Relaxed structures from a DFT study of W on In's site next to Zn on In's site in In2O3 (Ia-3)

They can include metastable forms and reference structures, such as a clean host or a free molecule. Learned potentials proposed many of the starting structures, and made any amorphous part.

A periodic cell (In62O96WZn, charge +2), relaxed in HSE06:
160
Lattice="-10.1395 0 10.1395 -10.1395 0 -10.1395 0 -10.1395 -10.1395" pbc="T T T"
In -10.472 -10.126 -17.711
O -8.953 -9.008 -16.782
O -11.716 -8.935 -16.357
In -10.128 -7.585 -15.538
In -7.616 -9.796 -15.219
O -13.644 -8.937 -14.092
O -9.046 -8.579 -14.013
O -11.263 -6.629 -14.012
O -6.295 -9.032 -13.676
In -12.671 -7.6 -12.663
In -7.606 -7.617 -12.688
In -10.474 -5.07 -12.674
O -11.324 -9.02 -11.699
O -8.94 -6.192 -11.703
O -6.163 -6.652 -11.357
O -14.089 -8.575 -11.336
O -11.273 -3.465 -11.339
O -8.551 -8.945 -11.242
O -11.702 -6.237 -11.25
O -3.687 -8.487 -11.08
In -10.137 -7.608 -10.475
W -2.563 -9.804 -10.162
In -12.673 -9.801 -10.136
In -7.611 -5.415 -10.149
In -12.68 -4.701 -10.142
In -15.209 -7.604 -9.803
In -5.093 -7.545 -9.807
In -10.104 -2.559 -9.819
O -11.798 -1.016 -9.098
O -16.796 -8.942 -9.044
O -6.522 -8.941 -9.023
O -1.204 -8.605 -9.024
O -3.505 -6.309 -8.998
O -13.646 -6.239 -9.025
O -8.573 -3.883 -9.024
O -14.092 -3.471 -8.953
O -11.259 -8.573 -8.937
O -9.014 -6.641 -8.94
O -3.691 -9.272 -8.724
O -14.024 -9.02 -8.578
O -16.405 -6.183 -8.583
O -6.265 -6.173 -8.576
O -11.33 -3.869 -8.58
O -9.012 -1.126 -8.591
In -17.729 -7.594 -7.597
In -12.682 -7.603 -7.607
In -7.595 -7.6 -7.595
In -2.5 -7.563 -7.583
In -14.874 -5.073 -7.601
In -9.799 -5.064 -7.603
In -4.731 -5.06 -7.587
In -12.699 -2.535 -7.585
In -7.61 -2.537 -7.599
O -8.933 -9.022 -6.632
O -11.337 -6.168 -6.642
O -1.183 -6.175 -6.629
O -16.407 -3.95 -6.641
O -6.27 -3.955 -6.63
O -14.02 -1.097 -6.642
O -16.323 -8.577 -6.281
O -6.154 -8.587 -6.283
O -3.95 -6.657 -6.271
O -14.097 -6.642 -6.256
O -9.035 -3.499 -6.271
O -11.27 -1.555 -6.299
O -11.715 -8.935 -6.17
O -18.71 -6.26 -6.184
O -8.577 -6.268 -6.18
O -13.653 -3.871 -6.188
O -3.504 -3.881 -6.177
O -6.644 -1.196 -6.19
In -10.144 -7.607 -5.418
In -15.218 -2.538 -5.407
In -5.068 -2.534 -5.41
In -7.604 -9.798 -5.07
In -12.68 -5.414 -5.08
In -2.537 -5.409 -5.058
In -17.741 -4.729 -5.07
In -7.608 -4.726 -5.069
In -12.681 -0.335 -5.061
In -15.223 -7.623 -4.72
In -5.071 -7.606 -4.716
In -10.141 -2.537 -4.73
O -16.778 -6.265 -3.953
O -6.638 -6.269 -3.959
O -11.704 -3.887 -3.962
O -1.552 -3.87 -3.961
O -8.577 -1.196 -3.96
O -13.686 -8.968 -3.852
O -9.057 -8.591 -3.854
O -11.268 -6.668 -3.86
O -16.321 -3.507 -3.876
O -6.18 -3.504 -3.879
O -14.093 -1.566 -3.88
O -3.946 -1.572 -3.839
O -6.279 -9.026 -3.503
O -14.028 -6.174 -3.511
O -3.876 -6.168 -3.492
O -19.082 -3.953 -3.501
O -8.94 -3.955 -3.508
O -11.334 -1.122 -3.517
Zn -4.942 -0.129 -2.844
In -12.735 -7.575 -2.563
In -7.584 -2.521 -2.55
In -2.525 -2.539 -2.581
In -7.615 -7.601 -2.541
In -15.558 -5.062 -2.543
In -10.474 -5.074 -2.549
In -5.417 -5.062 -2.54
In -17.724 -2.546 -2.54
In -12.675 -2.546 -2.535
In -14.865 -0.001 -2.531
In -9.795 -0.003 -2.533
O -8.946 -6.186 -1.558
O -14.004 -3.975 -1.555
O -3.884 -3.86 -1.569
O -16.406 -1.11 -1.562
O -6.147 -1.119 -1.585
O -11.468 -9.294 -1.335
O -6.193 -6.639 -1.201
O -11.246 -3.533 -1.196
O -19.141 -1.58 -1.195
O -8.988 -1.564 -1.202
O -8.672 -8.949 -1.117
O -11.695 -6.334 -1.125
O -16.767 -3.883 -1.112
O -6.644 -3.884 -1.124
O -13.642 -1.204 -1.115
O -3.338 -1.053 -0.881
In -10.117 -7.565 -0.31
In -5.119 -2.552 -0.34
In -15.205 -2.539 -0.334
In -7.601 -5.41 0.003
In -12.666 -4.741 0.003
In -17.749 -0.341 -0.001
In -7.562 -0.336 -0.03
In -10.131 -2.529 0.333
O -8.576 -3.875 1.111
O -11.701 -1.202 1.118
O -9.037 -6.638 1.219
O -14.092 -3.525 1.2
O -16.347 -1.569 1.195
O -6.199 -1.567 1.19
O -11.338 -3.964 1.561
O -8.933 -1.095 1.551
In -9.791 -5.052 2.543
In -12.67 -2.532 2.544
In -7.622 -2.533 2.535
In -15.556 -0.002 2.531
In -10.482 -0.001 2.538
In -5.434 -0.042 2.544
O -14.02 -1.111 3.526
O -9.025 -3.501 3.875
O -11.264 -1.551 3.895
O -6.643 -1.203 3.957
In -12.692 -0.315 5.099
In -10.133 -2.533 5.404
O -8.563 -1.208 6.179
O -11.331 -1.09 6.662
In -9.76 -0.05 7.597

A periodic cell (In62O96WZn, charge +2), relaxed in DD-r2SCAN (23.2% exact exchange):
160
Lattice="-10.079 0 10.079 -10.079 0 -10.079 0 -10.079 -10.079" pbc="T T T"
In -10.408 -10.067 -17.605
O -8.897 -8.957 -16.682
O -11.647 -8.881 -16.259
In -10.069 -7.54 -15.444
In -7.568 -9.738 -15.125
O -13.561 -8.881 -14.012
O -8.994 -8.528 -13.927
O -11.193 -6.59 -13.927
O -6.257 -8.98 -13.588
In -12.596 -7.554 -12.588
In -7.561 -7.571 -12.612
In -10.412 -5.039 -12.598
O -11.26 -8.969 -11.63
O -8.885 -6.152 -11.634
O -14.009 -8.523 -11.27
O -6.123 -6.612 -11.291
O -11.205 -3.445 -11.273
O -8.501 -8.888 -11.171
O -11.633 -6.203 -11.18
O -3.685 -8.458 -11.028
In -10.078 -7.563 -10.412
In -12.598 -9.743 -10.076
W -2.549 -9.747 -10.105
In -7.566 -5.382 -10.089
In -12.606 -4.675 -10.081
In -10.047 -2.543 -9.761
In -15.119 -7.559 -9.744
In -5.065 -7.503 -9.748
O -16.697 -8.886 -8.991
O -6.489 -8.887 -8.97
O -1.199 -8.563 -8.974
O -3.484 -6.279 -8.951
O -13.565 -6.205 -8.973
O -8.521 -3.857 -8.974
O -11.731 -1.02 -9.047
O -11.19 -8.521 -8.881
O -8.964 -6.601 -8.884
O -14.011 -3.45 -8.897
O -3.673 -9.212 -8.67
O -13.939 -8.969 -8.526
O -16.311 -6.142 -8.53
O -6.23 -6.134 -8.524
O -11.264 -3.851 -8.529
O -8.956 -1.116 -8.54
In -12.607 -7.558 -7.56
In -7.552 -7.555 -7.551
In -14.786 -5.042 -7.555
In -9.742 -5.034 -7.558
In -7.565 -2.522 -7.554
In -17.623 -7.548 -7.55
In -2.49 -7.522 -7.537
In -4.705 -5.03 -7.542
In -12.623 -2.521 -7.539
O -8.878 -8.971 -6.592
O -11.273 -6.129 -6.603
O -1.181 -6.138 -6.591
O -16.312 -3.928 -6.602
O -6.235 -3.934 -6.591
O -13.932 -1.086 -6.603
O -11.199 -1.547 -6.263
O -16.223 -8.526 -6.243
O -6.115 -8.534 -6.247
O -14.017 -6.602 -6.22
O -3.931 -6.617 -6.236
O -8.984 -3.478 -6.235
O -6.606 -1.191 -6.15
O -11.647 -8.88 -6.129
O -18.599 -6.224 -6.143
O -8.526 -6.232 -6.141
O -3.484 -3.855 -6.138
O -13.572 -3.846 -6.147
In -10.083 -7.561 -5.385
In -15.127 -2.522 -5.374
In -5.038 -2.517 -5.375
In -7.559 -9.739 -5.04
In -12.605 -5.381 -5.048
In -2.522 -5.376 -5.028
In -17.636 -4.7 -5.039
In -7.563 -4.698 -5.038
In -12.605 -0.333 -5.03
In -15.132 -7.578 -4.69
In -5.041 -7.559 -4.687
In -10.081 -2.521 -4.702
O -16.678 -6.229 -3.932
O -6.6 -6.233 -3.937
O -11.635 -3.861 -3.941
O -1.544 -3.844 -3.939
O -16.221 -3.485 -3.851
O -6.141 -3.483 -3.853
O -14.012 -1.556 -3.854
O -8.526 -1.19 -3.939
O -13.603 -8.914 -3.831
O -9.005 -8.537 -3.828
O -11.197 -6.627 -3.835
O -3.928 -1.561 -3.812
O -6.244 -8.974 -3.481
O -13.941 -6.137 -3.487
O -3.851 -6.128 -3.471
O -18.967 -3.931 -3.479
O -8.884 -3.933 -3.485
O -11.269 -1.112 -3.495
Zn -4.902 -0.119 -2.812
In -2.513 -2.522 -2.563
In -7.57 -7.556 -2.525
In -12.653 -7.535 -2.548
In -15.464 -5.031 -2.528
In -10.412 -5.043 -2.534
In -5.385 -5.031 -2.523
In -17.62 -2.53 -2.524
In -12.6 -2.53 -2.519
In -7.537 -2.503 -2.535
In -14.778 -0.001 -2.515
In -9.738 -0.003 -2.516
O -3.86 -3.843 -1.558
O -16.311 -1.1 -1.553
O -6.111 -1.106 -1.573
O -8.893 -6.146 -1.548
O -13.919 -3.954 -1.547
O -11.4 -9.228 -1.337
O -6.154 -6.599 -1.195
O -11.177 -3.512 -1.19
O -19.032 -1.569 -1.19
O -8.937 -1.555 -1.196
O -8.618 -8.894 -1.107
O -11.631 -6.301 -1.114
O -16.668 -3.857 -1.103
O -6.606 -3.857 -1.114
O -13.561 -1.199 -1.105
O -3.316 -1.058 -0.886
In -10.057 -7.521 -0.31
In -15.115 -2.524 -0.332
In -5.086 -2.534 -0.337
In -7.557 -5.376 0.004
In -12.592 -4.715 0.003
In -17.643 -0.338 -0.001
In -7.517 -0.334 -0.028
In -10.071 -2.514 0.331
O -8.526 -3.85 1.103
O -11.632 -1.197 1.109
O -8.99 -6.601 1.216
O -14.011 -3.506 1.194
O -16.247 -1.559 1.189
O -6.157 -1.557 1.187
O -8.877 -1.085 1.543
O -11.274 -3.944 1.553
In -9.734 -5.022 2.529
In -12.596 -2.518 2.528
In -7.577 -2.517 2.52
In -15.463 -0.002 2.516
In -10.42 -0.001 2.523
In -5.401 -0.039 2.53
O -13.935 -1.103 3.503
O -8.974 -3.478 3.851
O -11.195 -1.543 3.869
O -6.603 -1.196 3.937
In -12.618 -0.315 5.069
In -10.074 -2.517 5.373
O -8.512 -1.201 6.139
O -11.266 -1.08 6.622
In -9.704 -0.047 7.551

A periodic cell (In62O96WZn, charge +2), relaxed in r2SCAN:
160
Lattice="-10.1569 0 10.1569 -10.1569 0 -10.1569 0 -10.1569 -10.1569" pbc="T T T"
In -10.491 -10.142 -17.744
O -8.967 -9.024 -16.812
O -11.739 -8.951 -16.385
In -10.147 -7.598 -15.565
In -7.627 -9.812 -15.243
O -13.666 -8.952 -14.117
O -9.062 -8.593 -14.036
O -11.281 -6.641 -14.035
O -6.303 -9.051 -13.69
In -12.694 -7.613 -12.685
In -7.619 -7.63 -12.709
In -10.494 -5.077 -12.695
O -11.346 -9.037 -11.721
O -8.956 -6.201 -11.725
O -14.116 -8.587 -11.355
O -6.173 -6.664 -11.378
O -11.294 -3.47 -11.359
O -8.566 -8.958 -11.26
O -11.724 -6.25 -11.267
O -3.703 -8.512 -11.105
In -10.156 -7.621 -10.493
In -12.696 -9.817 -10.153
W -2.571 -9.825 -10.184
In -7.625 -5.424 -10.167
In -12.703 -4.711 -10.159
In -15.236 -7.617 -9.819
In -5.103 -7.56 -9.823
In -10.127 -2.561 -9.835
O -16.827 -8.956 -9.059
O -11.82 -1.028 -9.116
O -6.539 -8.956 -9.039
O -11.278 -8.586 -8.95
O -1.209 -8.624 -9.042
O -9.031 -6.653 -8.954
O -13.669 -6.252 -9.04
O -3.51 -6.323 -9.017
O -8.587 -3.888 -9.042
O -14.117 -3.474 -8.968
O -3.702 -9.291 -8.736
O -14.048 -9.037 -8.591
O -16.435 -6.191 -8.595
O -6.277 -6.183 -8.589
O -11.351 -3.881 -8.593
O -9.026 -1.125 -8.604
In -17.76 -7.606 -7.609
In -12.705 -7.616 -7.619
In -7.609 -7.614 -7.609
In -2.509 -7.581 -7.598
In -14.899 -5.08 -7.613
In -9.816 -5.073 -7.617
In -4.741 -5.07 -7.6
In -12.719 -2.539 -7.599
In -7.624 -2.541 -7.612
O -11.358 -6.179 -6.654
O -16.436 -3.957 -6.654
O -14.042 -1.097 -6.654
O -8.949 -9.039 -6.645
O -1.188 -6.186 -6.643
O -6.283 -3.963 -6.643
O -16.35 -8.591 -6.289
O -6.164 -8.6 -6.294
O -14.124 -6.655 -6.266
O -3.96 -6.671 -6.282
O -9.052 -3.504 -6.282
O -11.287 -1.558 -6.31
O -11.74 -8.95 -6.177
O -18.742 -6.27 -6.192
O -8.59 -6.279 -6.19
O -13.675 -3.877 -6.197
O -3.509 -3.886 -6.186
O -6.658 -1.199 -6.2
In -10.161 -7.62 -5.428
In -15.244 -2.542 -5.416
In -5.077 -2.537 -5.418
In -7.618 -9.815 -5.078
In -12.703 -5.424 -5.087
In -2.542 -5.418 -5.067
In -17.772 -4.735 -5.078
In -7.622 -4.734 -5.077
In -12.702 -0.336 -5.068
In -15.249 -7.637 -4.724
In -5.081 -7.618 -4.723
In -10.158 -2.541 -4.738
O -16.809 -6.277 -3.961
O -6.652 -6.281 -3.966
O -11.726 -3.893 -3.97
O -1.559 -3.874 -3.967
O -8.59 -1.198 -3.968
O -9.074 -8.603 -3.86
O -11.286 -6.681 -3.866
O -16.348 -3.511 -3.882
O -6.189 -3.509 -3.885
O -14.119 -1.57 -3.885
O -13.714 -8.993 -3.849
O -3.96 -1.572 -3.842
O -6.291 -9.042 -3.507
O -14.05 -6.188 -3.513
O -3.882 -6.178 -3.497
O -19.116 -3.96 -3.505
O -8.954 -3.961 -3.511
O -11.354 -1.123 -3.52
Zn -4.945 -0.126 -2.845
In -12.75 -7.596 -2.566
In -10.493 -5.083 -2.553
In -7.594 -2.522 -2.555
In -2.534 -2.539 -2.58
In -7.629 -7.614 -2.544
In -15.584 -5.071 -2.547
In -5.427 -5.071 -2.542
In -12.697 -2.55 -2.539
In -17.756 -2.55 -2.544
In -14.891 -0.001 -2.535
In -9.812 -0.003 -2.536
O -8.963 -6.196 -1.561
O -14.028 -3.983 -1.56
O -3.891 -3.873 -1.573
O -16.436 -1.11 -1.565
O -6.151 -1.111 -1.593
O -11.487 -9.306 -1.347
O -6.204 -6.651 -1.202
O -11.265 -3.537 -1.198
O -19.178 -1.582 -1.198
O -9.002 -1.568 -1.204
O -8.684 -8.964 -1.116
O -11.72 -6.345 -1.126
O -16.798 -3.889 -1.113
O -6.657 -3.886 -1.124
O -13.664 -1.207 -1.115
O -3.346 -1.067 -0.898
In -10.137 -7.58 -0.311
In -5.122 -2.551 -0.342
In -15.232 -2.544 -0.335
In -7.615 -5.417 0.004
In -12.689 -4.75 0.003
In -17.78 -0.341 -0.001
In -7.573 -0.336 -0.03
In -10.148 -2.533 0.334
O -8.59 -3.88 1.113
O -11.723 -1.205 1.119
O -9.055 -6.651 1.223
O -14.118 -3.531 1.203
O -16.375 -1.573 1.197
O -6.206 -1.57 1.192
O -11.359 -3.971 1.565
O -8.947 -1.094 1.555
In -9.809 -5.06 2.548
In -12.693 -2.538 2.548
In -7.635 -2.536 2.539
In -15.584 -0.002 2.536
In -10.502 -0.001 2.543
In -5.442 -0.04 2.549
O -14.044 -1.112 3.53
O -9.042 -3.504 3.882
O -11.284 -1.556 3.901
O -6.655 -1.205 3.966
In -12.716 -0.317 5.109
In -10.152 -2.538 5.415
O -8.577 -1.21 6.189
O -11.354 -1.09 6.674
In -9.78 -0.047 7.611
